Simulation summary

cubic Hf4C3N (Pm-3m, cubic), neutral antisite N on the C sublattice, supercell size: 32 atoms; DFT (PBEsol); density of states within about 0.4 eV of the Fermi level 0.190 states/eV per atom
Si(001) surface, film thickness: 21.8 Å, termination: H; HSE06@PBE; electron affinity 3.7 eV
YScAlN3 (P3m1), C substituting for N (next to 3 Al and 3 Sc), 1 in 12; vdW-DF-cx; net spin moment of the cell 0.958 μB; largest spin moment on one atom 0.382 μB
α-LiAlO2(11-20) surface (R-3m, rhombohedral), 14.0 Å thick layer; PBE+D3(BJ); computed band gap 3.7 eV
cubic Ta4CP3 (Pm-3m, cubic); DFT-LDA (remark: doubtful: the cell and its end members may not have kept one structure); energy of mixing from TaC and TaP in the Fm-3m structure 248.0 meV/atom
K10Au2As3P (P3m1); revPBE; formation energy -0.4 eV per atom
CuPt-ordered InGaP2 (R3m), neutral Li interstitial, 28-atom cell, from the pure elements; WC (remark: doubtful: it includes the strain energy of another functional's geometry); formation energy 0.1 eV
trigonal TaMoSSe3 (P3m1, trigonal), neutral Se vacancy defect (site 2 of 3), supercell size: 24 atoms; PBE+D3(BJ); mean outward shift of the defect site's first shell of neighbours 0.161 Å; largest shift of a host atom 0.377 Å
tetragonal Si3Ge (P-4m2, tetragonal); PET-OMat-S (machine-learned potential); shear modulus (Hill average) 57.39 GPa; Young's modulus (Hill average) 138.9 GPa; energy of mixing from Si and Ge in the Fd-3m structure 15.21 meV/atom; Poisson's ratio (Hill average) 0.210; longitudinal speed of sound in a polycrystal 7.125 km/s; transverse speed of sound in a polycrystal 4.315 km/s
Nb3MoCo2 (Fmm2), (110) surface, 8.5 Å film; DFT (PBEsol); density of states within about 0.2 eV of the Fermi level 1.155 states/eV per atom
rock-salt ScN (Fm-3m), Zr substituting for Sc, 1 in 16; DFT (PBE); density of states within about 0.4 eV of the Fermi level 0.070 states/eV per atom
tetragonal SrTiO3 (P4/mmm, tetragonal), vanadium dopant on a Ti site, doped with 16.7% vanadium and biaxially strained by +1.5% in the (001) plane; DFT (PBEsol); lattice constant a 3.954 Å; lattice constant c 3.833 Å; mean distance from the doped site to its 6 nearest neighbours 1.929 Å; change in volume per atom -0.581 %
hexagonal K2Be2AsP (P-6m2, hexagonal), Ge dopant on an As site, substitution level 1/4; DFT-LDA (remark: doubtful: the moment doesn't fit the electron count, so bands are partly filled on this k-mesh); computed widest gap near the Fermi level 0.260 eV; computed gap between filled and empty levels 0.000 eV
orthorhombic BaSrF2Cl2(110) surface (Imma, orthorhombic), 6.5 Å thick layer; PBE+D4 (remark: doubtful: it includes the strain energy of another functional's geometry); surface energy 0.5 J/m²
PtSn4 (Ccce), (001) surface, 6.4 Å film; r2SCAN meta-GGA (remark: doubtful); density of states within about 0.2 eV of the Fermi level 0.447 states/eV per atom
rhombohedral Bi(0001) surface (R-3m, rhombohedral), 19.2 Å thick layer; DFT (PBE) (remark: doubtful); density of states within about 0.2 eV of the Fermi level 0.132 states/eV per atom